First-principles data

a free-standing (001) film of 6 cation layers cut from polar orthorhombic (Pca21) Hf0.5Zr0.5O2, polar axis c, Hf and Zr in alternate planes, 1×2 cell, with 2 × (OH⁻ added on the positive face and H⁺ added on the negative face), doped with 1 Mg for Hf and 1 O vacancy per 53 Å² cell, dopants in the middle layers by r2SCAN+rVV10 (remark: not checked against measurements; the doped film is only metastable) → mean effective co-ordination number of magnesium 5.5, mean Mg bond distance 2.064 angstrom, average q$_{Bader}$(Mg) 1.69 e, closest Mg-to-O-vacancy distance 3.24 angstrom, mean change in the vectors of bonds distant from the dopant sites 0.09 angstrom